Calculated properties

a single Ti adatom on Cu(110) under 1.5% of biaxial tension by transition-state theory on r2SCAN+rVV10 (remark: not checked against measurements; the adatom is metastable, as it's lower once it enters or rearranges the surface) → hopping rate per path in the second easiest direction at 25 °C 2.5e-13 s⁻¹, hopping rate per path in the second easiest direction at 100 °C 2.9e-08 s⁻¹, hopping rate per path in the second easiest direction at 250 °C 0.017 s⁻¹, hopping rate per path in the second easiest direction at 400 °C 27 s⁻¹
a single S adatom on W(100) by transition-state theory on PBEsol with r2SCAN+rVV10's prefactor (remark: the same calculation in r2SCAN+rVV10 missed its lab check on barriers) → hopping rate per path in the second easiest direction at 25 °C 0.0024 s⁻¹, hopping rate per path in the second easiest direction at 100 °C 2.9 s⁻¹, hopping rate per path in the second easiest direction at 250 °C 9500 s⁻¹, hopping rate per path in the second easiest direction at 400 °C 850000 s⁻¹
single F adatom on the Mo(211) surface by transition-state theory on PBEsol with r2SCAN+rVV10's prefactor (remark: the same calculation in r2SCAN+rVV10 missed its lab check on barriers) → hopping rate per path in the second easiest direction at 25 °C 2.3e-06 s⁻¹, hopping rate per path in the second easiest direction at 100 °C 0.012 s⁻¹, hopping rate per path in the second easiest direction at 250 °C 220 s⁻¹, hopping rate per path in the second easiest direction at 400 °C 50000 s⁻¹
single Nb adatom on the Ru(101̄0) surface by transition-state theory on PBEsol (remark: the same calculation in r2SCAN+rVV10 missed its lab check on barriers; the search for paths was incomplete) → hopping rate per path in the second easiest direction at 25 °C 1.8e-09 s⁻¹, hopping rate per path in the second easiest direction at 100 °C 2.8e-05 s⁻¹, hopping rate per path in the second easiest direction at 250 °C 1.8 s⁻¹, hopping rate per path in the second easiest direction at 400 °C 820 s⁻¹
single Mg adatom on a bare wurtzite ZnO (101̄0) slab by transition-state theory on rev-vdW-DF2 with r2SCAN+rVV10's prefactor (remark: the same calculation in r2SCAN+rVV10 missed its lab check on barriers; the adatom is metastable, as it's lower once it enters or rearranges the surface) → hopping rate per path in the second easiest direction at 25 °C 2.4e-09 s⁻¹, hopping rate per path in the second easiest direction at 100 °C 7.3e-05 s⁻¹, hopping rate per path in the second easiest direction at 250 °C 9.8 s⁻¹, hopping rate per path in the second easiest direction at 400 °C 6900 s⁻¹
single Ta adatom on the Rh(110) surface by transition-state theory on r2SCAN+rVV10 with PBEsol's prefactor (remark: this method missed its lab check on barriers; the adatom is metastable, as it's lower once it enters or rearranges the surface; the slab's magnetism may be an artefact) → hopping rate per path in the second easiest direction at 25 °C 2.1e-25 s⁻¹, hopping rate per path in the second easiest direction at 100 °C 5.2e-18 s⁻¹, hopping rate per path in the second easiest direction at 250 °C 1.4e-09 s⁻¹, hopping rate per path in the second easiest direction at 400 °C 6.5e-05 s⁻¹
a single Y adatom on bare AlN(10-10) by transition-state theory on rev-vdW-DF2 with r2SCAN+rVV10's prefactor (remark: the same calculation in r2SCAN+rVV10 missed its lab check on barriers) → hopping rate per path in the second easiest direction at 25 °C 7e-32 s⁻¹, hopping rate per path in the second easiest direction at 100 °C 5.4e-23 s⁻¹, hopping rate per path in the second easiest direction at 250 °C 7.2e-13 s⁻¹, hopping rate per path in the second easiest direction at 400 °C 3e-07 s⁻¹
single In atom adsorbed on the bare (1̄11) surface of monoclinic ZrO₂ by transition-state theory on PBEsol with r2SCAN+rVV10's prefactor (remark: the same calculation in r2SCAN+rVV10 missed its lab check on barriers) → hopping rate per path in the second easiest direction at 25 °C 34000 s⁻¹, hopping rate per path in the second easiest direction at 100 °C 1.4e+06 s⁻¹, hopping rate per path in the second easiest direction at 250 °C 9.9e+07 s⁻¹, hopping rate per path in the second easiest direction at 400 °C 1e+09 s⁻¹
isolated Au adatom on hydroxylated α-Al₂O₃(0001) with 15.3 bridging OH per nm² by transition-state theory on PBEsol with r2SCAN+rVV10's prefactor (remark: the same calculation in r2SCAN+rVV10 missed its lab check on barriers) → hopping rate per path in the second easiest direction at 25 °C 270 s⁻¹, hopping rate per path in the second easiest direction at 100 °C 27000 s⁻¹, hopping rate per path in the second easiest direction at 250 °C 5.1e+06 s⁻¹, hopping rate per path in the second easiest direction at 400 °C 9.3e+07 s⁻¹